At the MACE-MPA-0+D3(BJ) (machine-learned potential) level, MoSeTe in P6$_{3}$mc shows a G$_{H}$ of 26.67 GPa, an E$_{Hill}$ of 67.78 GPa, a C$_{11}$ of 129.9 GPa, a C$_{12}$ of 32.77 GPa, a C$_{13}$ of 21.13 GPa and a C$_{33}$ of 63.16 GPa.
At the PET-MAD-S 1.6 (machine-learned potential) level, Na$_{2}$Be$_{2}$AsSb in P-6m2 shows a G$_{H}$ of 29.14 GPa, an E$_{Hill}$ of 69.70 GPa, a C$_{11}$ of 134.6 GPa, a C$_{12}$ of 33.10 GPa, a C$_{13}$ of 6.82 GPa and a C$_{33}$ of 42.78 GPa.
At the PET-OMat-S (machine-learned potential) level, MnCu7Sb4 in Amm2 shows a G$_{H}$ of 35.59 GPa and an E$_{Hill}$ of 94.71 GPa.
At the DFT (PBE) level, ScInGa2O6 in P-3m1 shows a G$_{H}$ of 76.64 GPa, an E$_{Hill}$ of 200.3 GPa, a C$_{11}$ of 268.8 GPa, a C$_{12}$ of 136.2 GPa and a C$_{13}$ of 124.5 GPa.